Computed values

1. Sc2InS (space group R3m): r2SCAN meta-GGA (remark: doubtful) mean Fermi velocity ⟨vF⟩ 3.727 10⁵ m/s
2. SnMgSSe (space group P-4m2, #115): HSE06 hybrid DFT calculated minimum direct band gap 0.976 eV